First-principles data

α-MnMoO4-type chromium(III) vanadate (110) surface (space group C2/m) by r2SCAN+U → anion-site hydrogen adsorption energy ΔE_ads -0.35 eV
tetragonal GeO6Sn2 (110) surface (space group P42/mnm), on: anion by DFT-r2SCAN → anion-site hydrogen adsorption energy ΔE_ads -1.05 eV